Computed values

* amorphous HfO2 on amorphous InGaZnO4, O atom (bonded to 1 Ga at 1.82 Å, 1 Hf at 2.01 Å and 1 In at 2.19 Å; 2.2 Å from the defect's centre; 0.9 Å into the amorphous InGaZnO4 from the interface) at an O vacancy (charge 0; 0.9 Å into the amorphous InGaZnO4 from the interface) in a stack: hybrid DFT (HSE06) (remark: one small model of the interface) intrinsic-atomic-orbital (IAO) charge of O (ground state) -0.77 e
* CH$_2$CHCH$_2$ adsorbed on a PtSi(011) slab (axes b < a < c), Si-terminated and precovered with 12.7 Pt per nm², supercell area of 1.58 nm²: rev-vdW-DF2 (remark: the surface itself rearranges; the layer rearranges into a lower form than its reference; the layer has a lower arrangement that the search missed; the layer is metastable) shortest bond from adsorbate C to surface Pt 2.13 Å, C-H bond length within the adsorbate 1.10 Å, longest C-C bond length within the adsorbate 1.48 Å